Simulation summary

crystal & symmetry & functional & equilibrium volume V$_{0}$ from ML force field relaxation only (no DFT relaxation) [Å3/atom] & MLIP formation energy (MLIP-relaxed structure, no DFT relaxation) [eV per atom] & energy relative to competing phases from a machine-learning potential, on a geometry optimized with the potential but not with DFT [meV/atom] \\
\hline
Pt$_{2}$Ag$_{2}$B & P6$_{3}$/mmc & a learned potential, on a structure that the potential relaxed and DFT didn't & 14.11 & -0.101 & 32 \\
Pt2ZrSe4 & I41/a & a learned potential, on a structure that the potential relaxed and DFT didn't & 20.20 & -0.792 & 74 \\
CuAg$_{3}$Al$_{2}$ & P$\bar{6}$2m & a learned potential, on a structure that the potential relaxed and DFT didn't & 15.40 & -0.047 & 61 \\
Sc8O5N & P4/mmm & a learned potential, on a structure that the potential relaxed and DFT didn't & 12.68 & -2.568 & 110 \\
LiBe$_{5}$NOF$_{12}$ & P1 & a learned potential, on a structure that the potential relaxed and DFT didn't & 11.60 & -3.063 & 0.0 \\
La$_{9}$BiP$_{6}$S$_{2}$ & R$\bar{3}$ & a learned potential, on a structure that the potential relaxed and DFT didn't & 27.51 & -1.863 & 29 \\
MoTc$_{2}$Ga & P4$_{2}$/mmc & a learned potential, on a structure that the potential relaxed and DFT didn't & 14.38 & -0.126 & 65 \\
HoMgB$_{4}$ & Cmmm & a learned potential, on a structure that the potential relaxed and DFT didn't & 10.59 & -0.443 & 68 \\
CaTa$_{3}$O$_{6}$ & Immm & a learned potential, on a structure that the potential relaxed and DFT didn't & 11.89 & -2.957 & 20 \\
Cu$_{5}$Ge$_{3}$ & I4/mcm & a learned potential, on a structure that the potential relaxed and DFT didn't & 13.92 & 0.160 & 194 \\
BaTaTe$_{3}$ & Pnma & a learned potential, on a structure that the potential relaxed and DFT didn't & 29.94 & -0.997 & 127 \\
Co$_{2}$BeGa & P4/mmm & a learned potential, on a structure that the potential relaxed and DFT didn't & 10.23 & -0.297 & 10 \\
WGe$_{2}$ & Cccm & a learned potential, on a structure that the potential relaxed and DFT didn't & 14.98 & 0.109 & 109 \\
KLiAlF$_{5}$ & C2/c & a learned potential, on a structure that the potential relaxed and DFT didn't & 12.18 & -3.564 & 31 \\
TaNi$_{2}$Te & Pmma & a learned potential, on a structure that the potential relaxed and DFT didn't & 19.43 & 0.074 & 470 \\
LiV2N3 & P63/mcm & a learned potential, on a structure that the potential relaxed and DFT didn't & 8.22 & -0.931 & 59 \\